Calculated properties

crystal  symmetry  theory  result
CrV2Te4  C2/m  DFT (r2SCAN)  electron occupation of the 3d subshell per chromium atom 4.9; chromium 3d band centre (filled states only, Fermi level at zero) -2.21 eV; electron occupation of the 3d subshell per vanadium atom 3.8; vanadium 3d band centre (filled states only, Fermi level at zero) -1.63 eV; electron occupation of the 5s subshell per tellurium atom 1.8; tellurium 5s band centre (filled states only, Fermi level at zero) -11.52 eV
triclinic C12H11CdN5O6  P-1  r2SCAN+rVV10  electron occupation of the 4d subshell per cadmium atom 10; cadmium 4d band centre (filled states only, valence band top at zero) -6.47 eV; electron occupation of the 2p subshell per carbon atom 2.8; carbon 2p band centre (filled states only, valence band top at zero) -4.87 eV; electron occupation of the 2p subshell per oxygen atom 4.5; oxygen 2p band centre (filled states only, valence band top at zero) -3.13 eV
hexagonal Fe6Ge6Hf  P6/mmm  DFT (r2SCAN)  electron occupation of the 5d subshell per hafnium atom 3.4; hafnium 5d band centre (filled states only, Fermi level at zero) -2.88 eV; electron occupation of the 3d subshell per iron atom 6.8; iron 3d band centre (filled states only, Fermi level at zero) -2.93 eV; electron occupation of the 4s subshell per germanium atom 1.4; germanium 4s band centre (filled states only, Fermi level at zero) -9.38 eV
Mg5Se4S  Immm  DFT (r2SCAN)  electron occupation of the 4p subshell per selenium atom 5.4; selenium 4p band centre (filled states only, valence band top at zero) -2.18 eV; electron occupation of the 3p subshell per sulfur atom 5.5; sulfur 3p band centre (filled states only, valence band top at zero) -2.51 eV
monoclinic Ac2NiO6Sc  C2/m  r2SCAN+U  electron occupation of the 5f subshell per actinium atom 0.4; actinium 5f band centre (filled states only, valence band top at zero) -2.33 eV; electron occupation of the 2p subshell per oxygen atom 4.8; oxygen 2p band centre (filled states only, valence band top at zero) -2.32 eV
orthorhombic Cu4Sc3Si4  Immm  DFT (r2SCAN)  electron occupation of the 3d subshell per scandium atom 2.0; scandium 3d band centre (filled states only, Fermi level at zero) -2.29 eV; electron occupation of the 3d subshell per copper atom 9.7; copper 3d band centre (filled states only, Fermi level at zero) -3.84 eV; electron occupation of the 3p subshell per silicon atom 3.4; silicon 3p band centre (filled states only, Fermi level at zero) -3.36 eV
TlAg4F7  P-1  DFT (r2SCAN)  electron occupation of the 2p subshell per fluorine atom 5.7; fluorine 2p band centre (filled states only, valence band top at zero) -3.92 eV
rhombohedral I3Sc  R-3  r2SCAN+rVV10  electron occupation of the 3d subshell per scandium atom 1.6; electron occupation of the 5p subshell per iodine atom 5.3; iodine 5p band centre (filled states only, valence band top at zero) -1.67 eV
BiZrSbO6  P-31c  DFT (r2SCAN)  electron occupation of the 5s subshell per antimony atom 0.7; antimony 5s band centre (filled states only, valence band top at zero) -8.24 eV; electron occupation of the 5p subshell per antimony atom 1.0; antimony 5p band centre (filled states only, valence band top at zero) -5.14 eV; electron occupation of the 2p subshell per oxygen atom 5.0; oxygen 2p band centre (filled states only, valence band top at zero) -2.93 eV
orthorhombic TeY4Zn  Pnma  DFT (r2SCAN)  electron occupation of the 5p subshell per tellurium atom 4.4; tellurium 5p band centre (filled states only, Fermi level at zero) -4.29 eV
trigonal CeNb2O8Rb3  P-3m1  r2SCAN+U  electron occupation of the 4p subshell per rubidium atom 5.9; rubidium 4p band centre (filled states only, valence band top at zero) -11.81 eV; electron occupation of the 5d subshell per cerium atom 1.2; cerium 5d band centre (filled states only, valence band top at zero) -5.18 eV; electron occupation of the 4f subshell per cerium atom 1.2; cerium 4f band centre (filled states only, valence band top at zero) -0.39 eV
orthorhombic CaCl5CsTl2  Immm  r2SCAN+rVV10  electron occupation of the 5p subshell per cesium atom 6.0; cesium 5p band centre (filled states only, valence band top at zero) -6.79 eV; electron occupation of the 6s subshell per thallium atom 2.0; thallium 6s band centre (filled states only, valence band top at zero) -3.00 eV; electron occupation of the 6p subshell per thallium atom 0.7; electron occupation of the 3p subshell per chlorine atom 5.6